First-principles data

We ran r²SCAN+rVV10 on a surface Hf atom (bonded to 6 O, and to Cl of the adsorbate; 1.8 Å below the adsorbate-free surface's top heavy atom) beside the adsorbed product of the step O-HfCl3* + H2O → O-HfCl2(OH)* + HCl (earlier: HfCl4 binds at O-H and loses Cl as HCl) on hydroxylated monoclinic HfO₂(-111) surface (2.3 terminal OH/nm², 2.3 bridging OH/nm²) (surface coverage 0.76 nm⁻²) (remark: the product may have lower forms) and found that its min. Hf-O bond distance is 2.05 Å, its Hf-O bond length (max) is 2.29 Å and its length of the Hf-Cl bond to the adsorbed species is 2.76 Å.